DFT results

When LiSrHg2 (Fm-3m) is calculated with r²SCAN, the net magnetization is 0.0 μ_B/atom.
We ran HSE06+D3 on CdS (R-3m) and found that its net magnetization is 0.0 μ_B/atom.
We ran r²SCAN+rVV10 on Li2BaSiSe4 (I-42m) and found that its net magnetization is 0.0 μ_B/atom.
We ran r²SCAN on Li4RhGe (Immm) and found that its net magnetization is 0.0 μ_B/atom.
We ran r²SCAN on SrRhH3 (Pm-3m) and found that its net magnetization is 0.0 μ_B/atom.
We ran r²SCAN+rVV10 on K2NiF4-type distrontium stannate (I4/mmm) and found that its net magnetization is 0.0 μ_B/atom.
When ThSnSe (I4/mmm) is calculated with GGA-PBEsol, the net magnetization is 0.0 μ_B/atom.
When LiBaCl3 (R-3c) is calculated with r²SCAN, the net magnetization is 0.0 μ_B/atom.
We ran optB86b-vdW on Na2TlAgBr4 (P4/mmm) and found that its net magnetization is 0.0 μ_B/atom.
When LuAlGeO5 (Pbam) is calculated with r²SCAN, the net magnetization is 0.0 μ_B/atom.
We ran GGA-PBEsol on Th2Mo2C3 (C2/m) and found that its net magnetization is 0.0 μ_B/atom.
We ran r²SCAN on B31 rhodium monosilicide and found that its net magnetization is 0.0 μ_B/atom.
When K2NaPO4 (I-4) is calculated with r²SCAN+rVV10, the net magnetization is 0.0 μ_B/atom.
We ran r²SCAN+rVV10 on rubidium azide (P4/mmm) and found that its net magnetization is 0.0 μ_B/atom.
When K2AgAs (Cmcm) is calculated with r²SCAN+rVV10, the net magnetization is 0.0 μ_B/atom.
When Na2Cu2ZnTe3 (Imm2) is calculated with r²SCAN, the net magnetization is 0.0 μ_B/atom.
We ran HSE06+D3 on Hg2SeBr2 (I-4m2) and found that its net magnetization is 0.0 μ_B/atom.
When Sr2CaP2 (Cmc2_1) is calculated with r²SCAN, the net magnetization is 0.0 μ_B/atom.
When CdSb2O4 (C2/m) is calculated with r²SCAN+rVV10, the net magnetization is 0.0 μ_B/atom.
We ran r²SCAN+rVV10 on Ag2ZnCl6 (C2) and found that its net magnetization is 0.0 μ_B/atom.
When MnFe4CoSi2 (Pmm2) is calculated with r²SCAN, the net magnetization is 0.0 μ_B/atom.
When LiAsTe2 (C2/c) is calculated with r²SCAN+rVV10, the net magnetization is 0.0 μ_B/atom.
We ran HSE on Nb2Pt2GaAl (P-4m2) and found that its net magnetization is 0.0 μ_B/atom.
When cubic Na3PSe4 (I-43m) is calculated with r²SCAN+rVV10, the net magnetization is 0.0 μ_B/atom.
When Sc2RhH3 (Immm) is calculated with GGA-PBEsol, the net magnetization is 0.0 μ_B/atom.
We ran GGA-PBEsol on Ca2PdSiC6 (P-6m2) and found that its net magnetization is 0.0 μ_B/atom.
When scandium oxide bromide (P4/nmm) is calculated with r²SCAN, the net magnetization is 0.0 μ_B/atom.
When Ti5ON4 (I4/mmm) is calculated with r²SCAN, the net magnetization is 0.0 μ_B/atom.
We ran vdW-DF3-opt2 on Ca4ICl3F4 (P4mm) and found that its net magnetization is 0.0 μ_B/atom.
When BiHfSbO6 (P312) is calculated with r²SCAN, the net magnetization is 0.0 μ_B/atom.
We ran r²SCAN on InGeO3 (P-31m) and found that its net magnetization is 0.0 μ_B/atom.
We ran r²SCAN+rVV10 on TaCoSi (Pnma) and found that its net magnetization is 0.0 μ_B/atom.